First-principles data

crystal, space group, case, functional, remark, surface energy [J/m2]
Li2AgCl3, Immm, "(010) surface, 7.9 Å film", GGA-PBE, doubtful: it includes the strain energy of another functional's geometry, 0.16